| Formula | Space group | System | Method | Remark | Result |
|---|---|---|---|---|---|
| In2GaAlP4 | P-4m2 | - | DFT-r2SCAN | - | calculated density 4.083 g cm⁻³; ⟨dNN⟩ 2.424 angstrom; cell length a 4.008 angstrom; c 11.40 angstrom; mean bond length between the P site and its 4 nearest neighbours 2.461 angstrom |
| CeMo2CSi2 | P4/mmm | +0.5% biaxial strain in the (110) plane | MACE-MPA-0 (machine-learned potential) | - | average volume per atom 16.3 Å^3/atom |
| gallium nitride (GaN) | - | uniaxial strain ε = +1.5% along [11-20] | PET-OMat-S (machine-learned potential) | - | lowest optical phonon frequency at Γ (imaginary shown as negative) 146.0 1/cm |
| Pb2TiTaO6 | I4/m, #87 | - | MACE-MPA-0 (machine-learned potential) | without LO-TO splitting | maximum zone-center phonon frequency (no LO-TO splitting) 637 1/cm |
| HfWO4 | P4/mmm, #123 | - | WC | doubtful: it includes the strain energy of another functional's geometry | formation enthalpy -2.60 eV/atom |
| diplatinum silicide (Pt2Si) | P-62m, #189 | - | PW91 | - | mean density of states in a window of roughly ±0.2 eV centred on EF 0.208 states/eV per atom |
| WReS4 | P-6m2, #187 | - | rev-vdW-DF2 | - | total magnetic moment per atom 0.08 Bohr magnetons per atom |
| ordered Sn0.5Ge0.5C7 | P-4m2, #115 | - | HSE06@PBE | - | calculated min. direct gap 2.897 eV |